Computed values

diamond (C), substitutional S paired with a native C interstitial (S_C–C_i), charge +1, spin 1/2, about C1 symmetry, nucleus: C with 4 C at 1.51 to 1.56 Å, 2.26 Å from the atom with the most spin by hybrid DFT (HSE06) -> isotropic ¹³C hyperfine coupling a 38.6 MHz, axial ¹³C hyperfine coupling b (A∥ = a + 2b) 3.67 MHz, net spin on the atom (in its Voronoi cell) 0.032 electrons, net s spin on the atom (in its PAW sphere) 0.005 electrons, net p spin on the atom (in its PAW sphere) 0.016 electrons